Formula & Symmetry & Theory & Total magnetic moment per atom [μB per atom] \\
\hline
V3B4 & Immm & PBE & 0.0 \\